* H-covered Ge(111) with one adatom bound to each topmost Ge, etch step (*Ge)2GeF2 + H2O(g) → (*Ge)GeF2(OH) + *GeH (H2O breaking the Ge-Ge back bond; once the site has reacted with 1 HF), periodic slab with a lateral area of 1.25 nm²: HSE06-D3(BJ)//r²SCAN+rVV10 with a ωB97M-V cluster correction (remark: r2SCAN+rVV10 missed its lab check on barriers) activation energy E_a with respect to the adsorbed reactant state 1.71 eV, transition-state energy relative to the separated reactants 1.38 eV, reverse activation barrier 1.23 eV
* zinc blende AlP [F4̄3m, #216], Gd replacing Al: DD-RSH-CAM r_min(Gd–P), charge state q = +2 2.74 Å, Gd displacement from the ideal lattice site, charge state +2 0.94 Å, r_min(Gd–P), charge state q = +1 2.66 Å, Gd displacement from the ideal lattice site, charge state +1 0.62 Å, r_min(Gd–P), charge state q = 0 2.63 Å, Gd displacement from the ideal lattice site, charge state 0 0.19 Å
* monoclinic O₂Zr, Sr replacing Zr, overall spin moment 1 μB when the defect charge is +1, 0 μB when it is 0: HSE06 (remark: the same atoms are lower as another defect; such energies were too low in their lab check) vertical transition energy for radiative electron capture, initial charge state +1 2.99 eV
* reaction Ru(CH2CHCH2)2(cod)* → Ru(CH2CHCH2)(CH2CHCH)(cod)* + H* on Ru(0001) precovered with 7.5 CO per nm², 1.59 nm² cell, cod: 1,5-cyclooctadiene: r²SCAN+rVV10//rev-vdW-DF2 (remark: the same calculation in rev-vdW-DF2 missed its lab check on clean surfaces' barriers; the clean surface's value is doubtful) ΔE_TS relative to the clean surface (gas-phase reference for both) 0.22 eV